Simulation summary

formula, space group, theory, result
ZrCd, P4/mmm, isotropic Eliashberg theory in PBEsol, superconducting temperature by isotropic Eliashberg theory 0.0 K
CsRbPb2Br6, "Pm, no. 6", r2SCAN, density 4.60 g/cm³; energy above competing phases 15 meV/atom; cohesive energy 2.97 eV/atom
BaInGe5, "Cmc21, no. 36", r2SCAN+rVV10, density 6.06 g/cm³; energy above competing phases 50 meV/atom; cohesive energy 3.85 eV/atom; states at Fermi level 0.20 per eV per atom
K2LiScH6, "Fm-3m, no. 225", HSE06+D3, volume 12.9 Å³/atom